| Crystal | Symmetry | Theory | Remark | Enthalpy of formation [eV per atom] |
|---|---|---|---|---|
| Ga4AlP4As | Imm2 | HSE06 | doubtful: it includes the strain energy of another functional's geometry | -0.54 |